DFT results

(NH4)2HfBr6 [Fm-3m]; rev-vdW-DF2; ρ 3.88 g cm⁻³; energy above the convex hull of competing phases -14 meV atom⁻¹
SrZnBiH [P3m1]; HSE; HSE06 maximum zone-center phonon frequency without the non-analytical term correction 1256 cm^-1; band strength A of the most intense infrared absorption with the HSE06 hybrid functional 3977 km/mol per formula unit; summed intensity of all IR-active modes per unit volume with the HSE06 hybrid functional 78.56 km/mol per Å³; HSE06 IR intensity ratio I<sub>max</sub>/ΣI 56 %; frequency ω of the mode with the highest IR intensity at the HSE06 level 646 cm^-1
Co<sub>5</sub>Ge<sub>3</sub> [P-62m], ISPIN = 1; r²SCAN; V/N 11.9 Å³/atom
La2O3 [R-3c], temperature: 300; Boltzmann equation in the hybrid HSE06; directionally averaged HSE06 κ<sub>L</sub> at 300 K 5.6 W m⁻¹ K⁻¹; phonon thermal conductivity κ<sub>ph</sub> in the direction where it is lowest, from the Boltzmann equation with HSE06 at 300 K 4.79 W m⁻¹ K⁻¹; κ<sub>ph</sub> anisotropy ratio (max/min, 300 K, HSE06-BTE) 1.24; HSE06-BTE average phonon linewidth normalized by frequency at 300 K 3.13 %; coherence fraction κ<sub>C</sub>/κ<sub>L</sub> at 300 K (HSE06, BTE) 6.64 %